First-principles data

We ran PBEsol on ordered LiIn0.5Ga0.5S2 (#82) and found that its enthalpy of formation is -1.00 eV per atom.
When Zn2HfO4 (#227) is calculated with r2SCAN, the enthalpy of formation is -2.39 eV per atom.
We ran MS-PBEl on NaTaOCl4 (#5) (remark: doubtful: it includes the strain energy of another functional's geometry) and found that its enthalpy of formation is -1.72 eV per atom.
We ran PBEsol+D3(BJ) on Al6P2As3Sb (#25) (remark: doubtful: it includes the strain energy of another functional's geometry) and found that its enthalpy of formation is -0.33 eV per atom.
When Sr2LaTaO6 (C2/m) is calculated with HSE06, the enthalpy of formation is -3.22 eV per atom.
When Rb2HfI6 (#148) is calculated with r2SCAN+D3(BJ), the enthalpy of formation is -1.65 eV per atom.
We ran PET-OMAD-S (machine-learned potential) on Cd2Ge2PAs3 (C2) and found that its enthalpy of formation is -0.06 eV per atom.
When BaOs2O6 (#162) is calculated with HSE06, the enthalpy of formation is -1.34 eV per atom.
We ran r2SCAN on In2Ga3BSb6 (#25) and found that its enthalpy of formation is -0.03 eV per atom.
When ZrTaSi (P-62m) is calculated with LDA, the enthalpy of formation is -0.68 eV per atom.
We ran r2SCAN on Ga2Al2BP5 (#160) and found that its enthalpy of formation is -0.44 eV per atom.
When HfPd2Ag (#139) is calculated with HSE06, the enthalpy of formation is -0.68 eV per atom.